Simulation summary

## KTcO5P in C2/c, monoclinic
HSE06 hybrid DFT results
mean atomic volume: 12.5 Å^3/atom

## Ta3VOs2B3 in Pmma
DFT (PBE) results
mean atomic volume: 12.2 Å^3/atom

## Ga4Li in I4/m, tetragonal
DFT (PBE) results
mean atomic volume: 17.5 Å^3/atom

## CeGd2Au2 in Pbam
r2SCAN meta-GGA results
mean atomic volume: 26.6 Å^3/atom